{"formula": "LiGeTe2", "sg": "#2", "xc": "r2SCAN", "theoretical density [g/cm^3]": 4.74, "energy relative to competing phases [meV/atom]": -14, "atomization energy per atom [eV/atom]": 3.00, "observed": "LiGeTe2 (triclinic): density 4.9 g/cm³ (X-ray density)"}
{"formula": "Ce6HoO12", "sg": "#148", "xc": "r2SCAN", "remark": "4f moments left out; the magnetic order is undecided", "maximum magnetic moment on an individual atom [Bohr magnetons]": 0.48, "μ_0M [T]": 0.12, "energetic preference for ferromagnetism over the lowest-lying alternative ordering [meV per magnetic atom]": 4}
{"formula": "NdTh", "sg": "#166", "xc": "phonons alone in r2SCAN, at 300 K", "r2SCAN electron mean free path at 300 K [nm]": 1.9}
{"formula": "pyrite-type SnO2", "xc": "a photodiode's simulation (drift-diffusion, with HSE06's gap and AMSET on r2SCAN's bands)", "remark": "for evenly absorbed light, since the calculation absorbs none", "photodiode 3 dB bandwidth [GHz]": 4.30, "saturation photocurrent per unit area [A/cm²]": 2633.4}
{"formula": "Pt6B", "sg": "#15", "case": "(001) surface", "xc": "r2SCAN", "E_vac − E_F [eV]": 5.69}
{"formula": "BaPo", "sg": "Fm-3m", "case": "(100) surface", "xc": "r2SCAN", "surface formation energy [J/m2]": 0.27}
{"formula": "B2 FeCo", "sg": "Pm-3m", "xc": "r2SCAN", "imaginary part of the interband dielectric function averaged over 800–2500 nm": 12.4, "mean absorption cross section per unit volume of a small sphere in water at wavelengths from 700 to 1350 nm [μm² per μm³]": 6.4, "mean absorption cross section per unit volume of a small sphere in water at wavelengths from 400 to 700 nm [μm² per μm³]": 13.3}
{"formula": "La4Ni3O8", "sg": "I4/mmm", "xc": "Boltzmann equation in r2SCAN+U", "remark": "without scattering by spins", "κ_lat anisotropy ratio (max/min) at 300 K from BTE calculations using r2SCAN with a Hubbard U correction": 1.95, "lattice thermal conductivity along the least conductive direction at 300 K (BTE, r2SCAN+U) [W/(m·K)]": 3.18, "orientation-averaged phonon thermal conductivity at T = 300 K from r²SCAN+U Boltzmann transport calculations [W/(m·K)]": 5.20, "mean phonon thermal conductivity κ_ph at 300 K and 50 nm grain size calculated using r2SCAN with a Hubbard U correction [W/(m·K)]": 3.6}
{"formula": "LaScSe3", "sg": "#62", "case": "temperature: 300", "xc": "Boltzmann equation in PET-MAD, on a structure that the potential relaxed and DFT didn't", "coherence fraction κ_C/κ_L at 300 K (MLIP, BTE) [%]": 9.00, "4ph share of the total scattering rate of heat-carrying phonons at 300 K (phonon BTE with an ML potential) [%]": 9.2, "cutoff MFP giving half of the total lattice thermal conductivity at 300 K by the BTE with a machine-learned force field [nm]": 19.6, "phonon thermal conductivity along a at 300 K from the BTE with MLIP force constants [W/(m·K)]": 2.47, "κ_ph,b (300 K, MLIP + BTE) [W/(m·K)]": 2.12, "lattice thermal conductivity along [001] at 300 K obtained by solving the BTE with MLIP force constants [W/(m·K)]": 1.94}
{"formula": "Sr3Al2N4", "sg": "Pnna", "case": "temperature: 300", "xc": "HSE06", "largest eigenvalue of the κ_l tensor at 300 K (HSE06 + BTE) [W/(m·K)]": 5.87, "average lattice thermal conductivity without isotope scattering at 300 K from the Boltzmann transport equation using HSE06 [W/(m·K)]": 3.77, "relative contribution of four-phonon processes to the scattering of heat-carrying modes at 300 K, from the Boltzmann transport equation with HSE06 [%]": 5.5, "cutoff MFP giving half of the total lattice thermal conductivity at 300 K by the BTE with the HSE06 hybrid functional [nm]": 8.3, "BTE-calculated a-axis lattice thermal conductivity κ_L at T = 300 K at the HSE06 level [W/(m·K)]": 2.72, "HSE06 phonon thermal conductivity in the b direction at 300 K from Boltzmann transport theory [W/(m·K)]": 5.87}
{"formula": "K2MnBr5", "sg": "I4mm", "xc": "r2SCAN+rVV10, at 0 K, by one route", "spontaneous electric polarisation (P_s) [μC/cm2]": 18.5}
{"formula": "InSiS3", "sg": "P-31m", "xc": "perturbation theory (r2SCAN)", "electronic dielectric constant supplied to AMSET": 5.9}
{"formula": "SnVO4", "sg": "#65", "xc": "r2SCAN", "V/N [Å3/atom]": 10.9}
{"formula": "Zn4TeS3", "sg": "R3m", "case": "temperature: 300, grain: 20, mass of: Zn, mass: 112.4", "xc": "Boltzmann equation in r2SCAN+rVV10, with Zn's mass set to 112.4", "coherence fraction κ_C/(κ_P + κ_C) at 300 K from r2SCAN BTE calculations with one element's mass modified [%]": 2.00, "Γ_4ph/Γ_total of heat-carrying phonons at 300 K (r2SCAN, BTE, mass of one element changed) [%]": 16.0, "Λ_50 at 300 K (phonon BTE, r2SCAN, mass of one element changed) [nm]": 183.7, "κ_ph,a (300 K, r2SCAN BTE, modified mass for one atomic species) [W/(m·K)]": 11.85, "b-axis lattice thermal conductivity at 300 K (BTE, r2SCAN) with the atomic mass of one element changed [W/(m·K)]": 11.85, "lattice thermal conductivity along the c axis at 300 K (BTE, r2SCAN, one element's mass modified) [W/(m·K)]": 9.54}
{"formula": "Nb8V", "sg": "I4/mmm", "case": "(110) surface", "xc": "r2SCAN", "surface formation energy [J/m2]": 2.22}
{"formula": "AgAlSiTe4", "sg": "#82", "xc": "r2SCAN", "theoretical density [g/cm^3]": 5.13, "energy relative to competing phases [meV/atom]": 2, "atomization energy per atom [eV/atom]": 3.18}